DFT results

[rev-vdW-DF2] AlCl on Rh(111), 1.01 nm² cell (remark: not checked against measurements): mean adsorption energy per adsorbate (negative if bound) (1.0 per nm²) = -3.33 eV, mean adsorption energy per adsorbate (negative if bound) (7.9 per nm²) = -3.61 eV, mean adsorption energy per adsorbate (negative if bound) (8.9 per nm²) = -3.46 eV, mean adsorption energy per adsorbate (negative if bound) (9.9 per nm²) = -3.31 eV
[rev-vdW-DF2] 1,3-cyclohexadiene overlayer on ruthenium(0001), 1.59 nm² cell, chd: 1,3-cyclohexadiene (remark: not checked against measurements): mean adsorption energy per adsorbate (negative if bound) (0.6 per nm²) = -2.52 eV, mean adsorption energy per adsorbate (negative if bound) (1.3 per nm²) = -2.37 eV, mean adsorption energy per adsorbate (negative if bound) (1.9 per nm²) = -2.27 eV, mean adsorption energy per adsorbate (negative if bound) (2.5 per nm²) = -2.22 eV, mean adsorption energy per adsorbate (negative if bound) (4.4 per nm²) = -1.00 eV
[rev-vdW-DF2] AlCl on Ir(111), 1.03 nm² cell (remark: not checked against measurements; lies above a mixture of thinner and denser layers in rev-vdW-DF2): mean adsorption energy per adsorbate (negative if bound) (2.9 per nm²) = -3.60 eV, mean adsorption energy per adsorbate (negative if bound) (3.9 per nm²) = -3.62 eV, mean adsorption energy per adsorbate (negative if bound) (4.8 per nm²) = -3.61 eV, mean adsorption energy per adsorbate (negative if bound) (6.8 per nm²) = -3.67 eV
[optB88-vdW//rev-vdW-DF2] an adlayer of NO on Al-terminated θ-CuAl2(001), 1.46 nm² cell (remark: not checked against measurements; the surface itself rearranges; lies above a mixture of thinner and denser layers in rev-vdW-DF2): mean adsorption energy per adsorbate (negative if bound) (4.1 per nm²) = -3.99 eV
[r2SCAN+rVV10//rev-vdW-DF2] an adlayer of C6H6 on Si-terminated C54-TiSi2(111), 1.36 nm² cell (remark: not checked against measurements): mean adsorption energy per adsorbate (negative if bound) (0.7 per nm²) = -0.49 eV, mean adsorption energy per adsorbate (negative if bound) (1.5 per nm²) = -0.51 eV, mean adsorption energy per adsorbate (negative if bound) (2.2 per nm²) = -0.52 eV, mean adsorption energy per adsorbate (negative if bound) (2.9 per nm²) = -0.54 eV
[rev-vdW-DF2] γ-TiAl(110) (Al termination) with a CH3 adlayer, 1.37 nm² cell (remark: not checked against measurements; the surface itself rearranges): mean adsorption energy per adsorbate (negative if bound) (2.9 per nm²) = -2.00 eV, mean adsorption energy per adsorbate (negative if bound) (5.8 per nm²) = -2.01 eV, mean adsorption energy per adsorbate (negative if bound) (7.3 per nm²) = -1.97 eV, mean adsorption energy per adsorbate (negative if bound) (10.2 per nm²) = -1.91 eV
[RPBE//rev-vdW-DF2] adlayer of tmeda on Co/Si-terminated CoSi(100), 1.56 nm² cell, tmeda: tetramethylethylenediamine (remark: not checked against measurements): mean adsorption energy per adsorbate (negative if bound) (0.6 per nm²) = -0.20 eV, mean adsorption energy per adsorbate (negative if bound) (1.3 per nm²) = 0.29 eV, mean adsorption energy per adsorbate (negative if bound) (2.6 per nm²) = 0.24 eV
[r2SCAN+rVV10//rev-vdW-DF2] adsorbed layer of CH3 on Si-terminated CoSi2(111), 1.12 nm² cell (remark: not checked against measurements; the surface itself rearranges; at best metastable in rev-vdW-DF2; a forced packing, past saturation; the thin slab's top layer has slid): mean adsorption energy per adsorbate (negative if bound) (11.7 per nm²) = -1.60 eV